Calculated properties

[r²SCAN] ordered YSc2.5Al0.5N4 [C2/m], P replacing N (P(N)) (next to 4 Sc and 2 Y), site fraction 1/16: a = 10.22 Å, b = 4.661 Å, unit-cell parameter c = 9.395 Å, avg. dopant–NN distance (6 neighbors) = 2.483 Å, change in average atomic volume = 4.054 %